Calculated properties

Q: What does r2SCAN meta-GGA give for Si₅B₂O₁₃ [No. 1]?
A: The high-frequency dielectric constant is 2.25.